Compound, Space group, Case, Method, Remark, Transition level above valence band (+3/+1) [eV], Transition level below conduction band (+3/+1) [eV], Transition level above valence band (+1/0) [eV], Transition level below conduction band (+1/0) [eV], Transition level above valence band (0/-1) [eV], Transition level below conduction band (0/-1) [eV]
CdSiAsP, Cc, vacant P site (Vac_{P}), r²SCAN with HSE06 band edges, further charges may be stable, 0.12, 1.69, 0.54, 1.28, 0.64, 1.18